Computed values

Zn3Li3Ge6O16 [P2_1]
functional: r2SCAN
ΔH_f: -1.84 eV/atom

AlCuNi [Cmcm]
functional: r2SCAN
ΔH_f: -0.41 eV/atom

MoCrBa2O6 [Fm-3m]
functional: r2SCAN
ΔH_f: -2.74 eV/atom

Cu2BeGeS4 [I-4]
functional: r2SCAN+rVV10
ΔH_f: -0.63 eV/atom

C2N2S [Cmce]
functional: r2SCAN+rVV10
ΔH_f: 0.66 eV/atom

CuLaKTe4 [P4/nmm]
functional: r2SCAN+rVV10
ΔH_f: -1.04 eV/atom

AlIrTiLi [F-43m]
functional: r2SCAN
ΔH_f: -0.79 eV/atom

La2Zn2O5 [Cc]
functional: r2SCAN
ΔH_f: -2.70 eV/atom

Ti2SiN [P6_3/mmc]
functional: PBEsol
ΔH_f: -1.37 eV/atom

Ba24Sr7YbO32 [R3m]
functional: r2SCAN0
ΔH_f: -2.77 eV/atom

Ga3Zr5 [I4/mcm]
functional: r2SCAN
ΔH_f: -0.59 eV/atom

NbScO2 [P2_1/m]
functional: r2SCAN
ΔH_f: -2.76 eV/atom